Computed values

compound; symmetry; functional; formation energy [eV atom⁻¹]
KNa2Cl3; Immm; r²SCAN; -2.12